Simulation summary

[HSE06-D3(BJ)//r2SCAN+rVV10] α-cristobalite SiO2(101) with 4.9 single silanols per nm², reaction O-Ta(NMe2)2(OH)2* + H2O → O-Ta(NMe2)(OH)3* + HNMe2 (co-reactant's ligand exchange; following O-H* + Ta(NMe2)5 → O-Ta(NMe2)4* + HNMe2 and then O-Ta(NMe2)4* + H2O → O-Ta(NMe2)3(OH)* + HNMe2 and then O-Ta(NMe2)3(OH)* + H2O → O-Ta(NMe2)2(OH)2* + HNMe2; the grafted Ta is bonded to one O and one OH of the surface), 1.63 nm² cell: E_LUMO of the reacted slab vs. vacuum (any gas-phase product removed) = -1.90 eV
[HSE06-D3(BJ)//r2SCAN+rVV10] (2×1) Si0.5Ge0.5(100) with one hydrogen atom chemisorbed on each atom of the surface dimers, etch step (*Ge)2(*SiH)Ge• + CF4(g) → (*Ge)2(*SiH)GeF + CF3(g) (the dangling bond taking F from CF4), 1.22 nm² cell (remark: its k-points omit Γ, so the gap may be too wide; one random arrangement of the alloy): E_LUMO − E_vac of the slab (after the step, any gaseous product desorbed) = -3.56 eV
[r2SCAN+rVV10] (100) silicon with a 2×1 dimer reconstruction and every dimer atom singly Cl-terminated, etch step (*Si)2(*SiCl)Si• + PF5(g) → (*Si)2(*SiCl)SiF + PF4(g) (the dangling bond taking F from PF5), 1.18 nm² cell (remark: its k-points omit Γ, so the gap may be too wide): E_LUMO − E_vac of the slab (after the step, any gaseous product desorbed) = -4.77 eV
[HSE06-D3(BJ)//r2SCAN+rVV10] amorphous InGaZnO4 with 6.9 OH per nm², reaction O-H* + In(NMe2)3 → O-In(NMe2)2* + HNMe2 (first ligand exchange), 1.16 nm² cell (remark: one patch of a glass that a learned potential made): E_LUMO of the reacted slab vs. vacuum (any gas-phase product removed) = -3.29 eV
[HSE06-D3(BJ)//r2SCAN+rVV10] (0001) surface of β-Si3N4 terminated by OH (6.0 nm⁻²) and NH (6.0 nm⁻²), etch step (*N)Si(OH)3 + H2O(g) + H2O(g) → *NH + H2O(g) + Si(OH)4(g) (H2O breaking the last Si-N back bond, with a second H2O as the proton's relay; once the site has reacted with 2 H2O), 1.50 nm² cell (remark: one edge is a state of the slab's back; the reference surface relaxed to a lower form; the surface is metastable, as it has a lower form): E_LUMO − E_vac of the slab (after the step, any gaseous product desorbed) = -2.05 eV
[HSE06-D3(BJ)//r2SCAN+rVV10] hydroxylated ZrO2(-111) of the monoclinic phase, with 4.5 bridging OH groups per nm², reaction O-H* + Ti(OiPr)4 → O-Ti(OiPr)3* + iPrOH (first ligand exchange), 1.33 nm² cell: E_LUMO of the reacted slab vs. vacuum (any gas-phase product removed) = -1.41 eV
[HSE06-D3(BJ)//r2SCAN+rVV10] fluorinated β-Ga2O3(010), with 2.9 terminal F and 8.7 bridging F per nm², etch step *GaF2 + *O + HF(g) + H2O(g) → *GaF2-F + *O-H + H2O(g) (HF splitting its H-F bond over GaF2 and O, with H2O as the proton's relay), at a site with one Ga that starts bonded to F at 1.75, F at 1.99, O at 1.87, O at 1.87 and O at 2.05 Å, 1.37 nm² cell (remark: the surface is metastable, as it has a lower form): E_LUMO − E_vac of the slab (after the step, any gaseous product desorbed) = -5.43 eV